trigonal CaZn2P2 [No. 164], (0001) slab, Zn-terminated, with P beneath by r²SCAN => surface energy 0.57 J/m²
monoclinic Sr3Ir2C [No. 15], (101) slab, Sr-terminated, with Ir beneath by r²SCAN => surface energy 0.72 J/m²
GeSb2Te4 [Pbam], (100) surface, ending in Sb over Te and Te by r2SCAN+rVV10 => surface energy 0.22 J/m²
rhombohedral Ge2Se3 [No. 166], (0001) slab, Se-terminated, with Ge beneath by r2SCAN+rVV10 => surface energy 0.18 J/m²
tetragonal CrGeWO6 [No. 102], (110) slab, terminated by 3 O, with Cr2Ge2W2O6 beneath by r2SCAN+U => surface energy 1.34 J/m²
perovskite Mn2CrSbO6, (001) slab, terminated by half a plane of Mn2O2, with 2 O beneath by r2SCAN+U => surface energy 1.39 J/m²
TiV2O4 [Fd-3m], (111) surface, ending in half a plane of V over 4 O by r2SCAN+U => surface energy 2.04 J/m²
monoclinic Bi2OS2 [No. 12], (100) slab, S-terminated, with Bi beneath by r2SCAN+rVV10 => surface energy 0.25 J/m²